Compound	Symmetry	Functional	Remark	Highest Γ-point phonon frequency [cm^-1]
TiCuGeSi	P4/nmm, no. 129	SevenNet-l3i5 (machine-learned potential)	without LO-TO splitting	315
Ga3AlN2P2	Cmm2, no. 35	PET-OMAD-S (machine-learned potential)	without LO-TO splitting	549
Hf2Ti3NbN6	P-3m1, no. 164	PBEsol	without LO-TO splitting	570
Cs2MgTiTe4	I-42m	r2SCAN	without LO-TO splitting	291